Crystal	Case	Theory	Remark	Energy barrier to migrate 10 Å from the most stable site [eV]
extra yttrium atom in sp² amorphous BN	in charge state +1, mean value across supercells	DD-PBE0 on r2SCAN geometries	not checked against measurements; the glass is a bond-switching model; may be too low, as a lower state was found; a lower path may be missing; the glass settles at the lowest site, which raises the barrier	4.03
interstitially incorporated Mo in amorphous Na₂Si₂O₅	in charge state 0, mean value across supercells	HSE06 on r2SCAN geometries	not checked against measurements; a learned potential made the glass; a lower path may be missing; a saddle is unconfirmed; an electronic state is unsure	3.91
an extra Rh atom in phosphosilicate glass with one P to eight Si	charge 0, mean over cells	r²SCAN	not checked against measurements; the glass is a bond-switching model	1.58
interstitially incorporated Co in amorphous GeS₂	in charge state 0, mean value across supercells	r2SCAN+rVV10 on r2SCAN geometries	not checked against measurements; a learned potential made the glass; charge or spin leaves the guest in some cells; an electronic state is unsure; the guest binds to a flaw of the glass in some cells	1.76
extra cobalt atom in CH₂-bridged organosilicate glass (SiCOH) with a CH₂ bridge fraction of 0.25	in charge state +1, mean value across supercells	HSE06 on r2SCAN geometries	not checked against measurements; the glass is a bond-switching model	0.69
interstitially incorporated Mn in amorphous HfSiO₄	in charge state +2, mean value across supercells	r²SCAN	not checked against measurements; a learned potential made the glass	1.73
an extra Ca atom in amorphous SiOCN with 11% H	charge 0, mean over cells	PBEsol on r2SCAN geometries	not checked against measurements; the glass is a bond-switching model	2.05
Mg interstitial in a-SiOCN with 11% H	in charge state 0, mean value across supercells	r2SCAN+rVV10 on r2SCAN geometries	not checked against measurements; the glass is a bond-switching model; a lower path may be missing	2.23
interstitially incorporated Ru in amorphous SnO₂	in charge state +4, mean value across supercells	DD-PBE0 on r2SCAN geometries	not checked against measurements; a learned potential made the glass; charge or spin leaves the guest in some cells; an electronic state is unsure; a saddle is unconfirmed; a lower path may be missing	8.19
an extra Ir atom in amorphous TiO2	charge +1, mean over cells	HSE06 on r2SCAN geometries	not checked against measurements; a learned potential made the glass	2.66
interstitial Ag solute atom in hydrogenated amorphous silicon carbonitride SiCN:H (39% H)	in charge state 0, mean value across supercells	DD-PBE0 on r2SCAN geometries	not checked against measurements; the glass is a bond-switching model	0.72
interstitially incorporated Ge in amorphous ZrO₂	in charge state +4, mean value across supercells	PBEsol on r2SCAN geometries	not checked against measurements; a learned potential made the glass; a lower path may be missing; a saddle is unconfirmed	3.79
an extra Rh atom in amorphous Si4O5N2	charge 0, mean over cells	r2SCAN+rVV10 on r2SCAN geometries	not checked against measurements; a learned potential made the glass	2.71
extra Ir atom in ordinary-density amorphous SiO₂ built by bond switching	in charge state 0, mean value across supercells	DD-PBE0 on r2SCAN geometries	not checked against measurements; the glass is a bond-switching model	2.13
W interstitial in carbon-doped oxide (SiCOH) with CH3:Si = 2:3	in charge state 0, mean value across supercells	r2SCAN+rVV10 on r2SCAN geometries	not checked against measurements; the glass is a bond-switching model; an electronic state is unsure; a saddle is unconfirmed; a lower path may be missing; charge or spin leaves the guest in some cells	5.38
interstitially incorporated Rh in amorphous MgSiO₃	in charge state +1, mean value across supercells	HSE06 on r2SCAN geometries	not checked against measurements; a learned potential made the glass; the glass settles at the lowest site, which raises the barrier	2.35